| crystal | system | functional | result |
|---|---|---|---|
| gas-phase protonolysis TS for Co(CH<sub>2</sub>CHCH<sub>2</sub>)(CO)<sub>3</sub> + CH<sub>3</sub>CH(CH<sub>3</sub>)OH → Co(CH<sub>3</sub>CH(CH<sub>3</sub>)O)(CO)<sub>3</sub> + CH<sub>3</sub>CHCH<sub>2</sub> | triplet pathway | ωB97X-D3(BJ) | breaking cobalt–carbon bond distance 2.48 Å; Mayer bond order for the Co-C bond being cleaved 0.50; breaking hydrogen–oxygen bond distance 1.18 Å; Mayer bond order for the H-O bond being cleaved 0.47; d(Co–O) of the forming bond 1.97 Å; Mayer bond order of the incipient Co···O bond 0.43 |
| the gas-phase ligand exchange Co(CH2CHCH2)(CO)3 + Al(C2H5)3 → Co(C2H5)(CO)3 + Al(CH2CHCH2)(C2H5)2 | - | ωB97X-D3(BJ) | Co–C interatomic distance for the bond that reacts in the first reactant 1.99 Å; first-reactant Mayer bond order for the Co–C bond that undergoes reaction 1.93; Hirshfeld stockholder charge of the first reactant's cobalt atom -0.02 e; bond distance d(Al–C) (reactant 2, reacting bond) 1.96 Å; Mayer bond order (MBO) of the reactive Al–C bond in the second reactant 1.03; q<sub>Hirshfeld</sub>(Al) in reactant 2 0.57 e |